Computed values

Formula	Symmetry	Case	Functional	Electron work function [eV]
PrCuO2	R-3m	(11-20) surface, 3.7 Å film	PBE	2.8
PdNiGe2	Pmc21	(010) surface, 18.0 Å film	PBEsol	4.4
HfSeTe	-	neutral tellurium-on-selenium antisite (Te$_\text{Se}$) in a sheet, 48-atom cell	PBE	4.7
TaWMo	-	thin film exposing the (100) face, about 8 Å thick (on the ordered crystal's own axes), with Ti for the outermost Mo	r²SCAN	3.7
full-Heusler Ni$_2$MnSn(110)	-	6.3 Å film	r²SCAN+rVV10	4.7
ZrTiSi$_2$(010)	No. 11	7.4 Å film	PBE	3.8
1T-TiSe$_2$	-	freestanding sheet, 4 layers	PBE+D3(BJ)	5.3
RuB2	Pmmn	(100) surface, 7.1 Å film	PBEsol	5.0